First-principles data

| crystal | case | theory | remark | result |
|---|---|---|---|---|
| bare W(110) | reaction [C6H13F3NSi]* + Hf(NMe2)4 → NMe2* + [C6H13F3NSi]Hf(NMe2)3* (Hf(NMe2)4 = tetrakis(dimethylamido)hafnium) at a full inhibitor layer of (dimethylamino)dimethyl(3,3,3-trifluoropropyl)silane (bound by SiMe2(C2H4CF3)(NMe2) → SiC6H13NF3* + CH3*; 1.3 per nm²), 1.48 nm² cell | r2SCAN+rVV10 | not checked against measurements; an unconfirmed saddle; the reference layer relaxed to a lower form | E_TS relative to the separated reactants 1.46 eV; reaction barrier from the adsorbed state 2.59 eV |
| bare Cu(111) | tricarbonyl(trimethylenemethane)ruthenium adsorbed on a full inhibitor layer of 1-hexene (bound by BuCHCH2 → C6H11* + ½ H2; 2.7 per nm²), less one molecule per cell,, 1.48 nm² cell | optB88-vdW//r2SCAN+rVV10 | not checked against measurements; the inhibitors move aside, over an unknown barrier | energy of molecular adsorption, with negative values meaning bound -0.54 eV |
| (0001)-oriented Ru with a (2×2) superstructure of hcp-bound O (one O per four surface Ru atoms) | reaction [C4H9S]* + MoO2Cl2 → Cl* + [C4H9S]MoO2Cl at a full inhibitor layer of butanethiol (bound by BuSH → C4H9S* + ½ H2; 5.7 per nm²), less one molecule per cell,, A = 1.76 nm², P = 10 Pa | transition-state theory on rev-vdW-DF2//r2SCAN+rVV10 | not checked against measurements; from a constrained structure, not a true saddle; the reference layer relaxed to a lower form; the top may be a constrained point on the way into the layer; with estimated vibrations | Arrhenius activation energy at 400 °C, relative to the adsorbed state 0.75 eV; common logarithm of the forward reaction rate coefficient (per second, from the adsorbed state) at 400 °C 7.3; log10 of the reverse rate constant in s⁻¹ at 400 °C 10.4; log10 γ (γ = reaction probability per collision) at 400 °C -7.1 |
| model of the native oxide film on cobalt, wurtzite CoO(0001) with bridging OH at a surface density of 5.7 nm⁻² | reaction Mo(C6H6)2 → C12H11Mo* + H* (by C-H scission), A = 1.40 nm² per cell | rev-vdW-DF2//r2SCAN+rVV10 | r2SCAN+rVV10 missed its lab check on barriers; a lower path may exist; a structure isn't fully relaxed; this method nearly closes the oxide's gap | E_TS relative to the separated reactants 0.91 eV |
| amorphous Si3N4 with 4.3 NH2 and 4.3 NH per nm², carrying the product of N-H* + Ru(acac)2(CO)2 → N-Ru(acac)(CO)2* + Hacac | reaction Ru(acac)(CO)2* + H2 → RuH(CO)2* + Hacac, A = 2.33 nm² per cell | rev-vdW-DF2//r2SCAN+rVV10 | not checked against measurements; its edge-sharing tetrahedra may be unusually reactive; one patch of a glass that a learned potential made; the precursor's own reaction is doubtful; the slab has a lower form | reaction barrier from the adsorbed state 0.91 eV; E_TS relative to the separated reactants 0.59 eV; ΔE_r for forming the adsorbed products from the non-interacting reactants 0.03 eV; overall energy change of reaction from isolated reactants to isolated products 0.24 eV; product desorption energy 0.22 eV |
| amorphous Al2O3 with 7.2 OH per nm² | reaction O-H* + Si3H8 → O-SiH2(SiH3)* + SiH4, 1.11 nm² cell, gas at 10 Pa | transition-state theory on rev-vdW-DF2//r2SCAN+rVV10 | this method missed its lab check on sticking probabilities; includes a surface proton's move; one patch of a glass that a learned potential made; other bonds change too; the slab has a lower form; with estimated vibrations | Arrhenius activation energy at 250 °C, relative to the adsorbed state 1.04 eV |
| hydroxylated monoclinic HfO2(-111), with 2.3 terminal OH and 2.3 bridging OH per nm² | reaction O-[C3H9Si]* + Ru(EtCp)2 → O-Ru(EtCp)* + [C3H9Si]EtCp (Ru(EtCp)2 = bis(ethylcyclopentadienyl)ruthenium) at a full inhibitor layer of (dimethylamino)trimethylsilane (bound by SiMe3(NMe2) + H* → SiC3H9* + C2H7N; 3.1 per nm²), 1.31 nm² cell, gas at 10 Pa | transition-state theory on optB88-vdW//r2SCAN+rVV10 | not checked against measurements; crowded by its periodic images; from a constrained structure, not a true saddle; the final products' energy is unknown; with estimated vibrations | log10 of the net rate per site in s⁻¹ at 150 °C, ignoring competing reactions -62.4; log10 of the net rate per site in s⁻¹ at 250 °C, ignoring competing reactions -50.7; log10 of the net rate per site in s⁻¹ at 350 °C, ignoring competing reactions -42.8 |
| clean TiN(100) | reaction Ru(cymene)(chd) → Ru(cymene)* + chd* (Ru(cymene)(chd) = (1,3-cyclohexadiene)(p-cymene)ruthenium) at a full inhibitor layer of butanethiol (bound by BuSH → C4H9S* + ½ H2; 5.6 per nm²), A = 1.78 nm², P = 10 Pa | transition-state theory on rev-vdW-DF2//r2SCAN+rVV10 | not checked against measurements; a structure isn't fully relaxed; a surface atom is drawn up, over an unknown barrier; from a constrained structure, not a true saddle; its electronic state is in doubt; the inhibitors move aside, over an unknown barrier; the reference layer relaxed to a lower form; the top may be a constrained point on the way into the layer; with estimated vibrations | common logarithm of the forward reaction rate coefficient (per second, from the adsorbed state) at 250 °C -74.2 |